NiLaO3 in R-3c, Rh_Ni, 12.5% Rh-doped / DFT (r2SCAN) / unit-cell edge length a 5.500 Å / lattice parameter c 13.12 Å / average nearest-neighbor distance at the 6-coordinate dopant site 1.996 Å / per-atom volume change ΔV/V0 3.072 %
Li3La3Sb4 in I-43d / MACE-MPA-0 (machine-learned potential) / G_VRH 27.54 GPa / aggregate Young's modulus Y (VRH) 66.85 GPa / C11 77.67 GPa / C12 19.54 GPa / C44 26.56 GPa / frequency of the highest optical mode at Γ in the computed cell 394.9 cm-1
ullmannite-type IrSbSe / rSCAN / lowest photon energy hν with α ≥ 10 μm⁻¹ 2.030 eV / reflectivity at 589 nm 46.45 % / index of refraction at 589 nm 5.204 / extinction coefficient at 589 nm 0.617 / index of refraction at 193 nm 1.796 / extinction coefficient at 193 nm 2.347
EuBi2O4Br in P4/mmm, Ca substituting for Eu, 1 in 4 / hybrid DFT (HSE06) (remark: doubtful: it includes the strain energy of another functional's geometry) / substitutional energy 2.91 eV